* hafnium trifluoride (Pm-3m, #221): a learned potential, on a structure that the potential relaxed and DFT didn't volume by a learned potential, on a structure that it relaxed and DFT didn't 18.10 Å³ per atom, formation energy by a learned potential, on a structure that it relaxed and DFT didn't -3.350 eV per atom, energy above rivals by a learned potential, on a structure that it relaxed and DFT didn't 445 meV per atom
* Sr6YGa(BO3)6 (R-3, #148): HSE06 calculated least direct gap 6.60 eV
* Na3SnBi2 (Cmcm, #63): r²SCAN volume 27.5 Å³ per atom
* Li3Cu3In6Sn2S14 (P1, #1): r²SCAN+rVV10 energy of formation -0.80 eV per atom
* Na3BO3 (P63/m), (0001) surface: r²SCAN ionization potential 4.80 eV
* PtBe4Al (R-3m, #166): r²SCAN bulk modulus 163 GPa
* CsFe4Te4 (Cmmm, #65): r²SCAN energy of formation -0.36 eV per atom
* SrFe2O4 (Pnma, #62): r²SCAN+U calculated band gap 1.96 eV
* GaSiO3 (P-31m, #162): r²SCAN volume 11.4 Å³ per atom
* ZnPd3O7 (R-3), temperature: 300: r²SCAN lattice thermal conductivity along c at 300 K by the Boltzmann equation in r2SCAN 8.08 W/(m K)
* Ag3Au3Sn10P12 (R3m, #160): r²SCAN+rVV10 energy of formation -0.05 eV per atom
* LiY6Al3S14 (P3): r²SCAN density 3.60 g/cm³, energy above competing phases 20 meV/atom, cohesive energy 5.27 eV/atom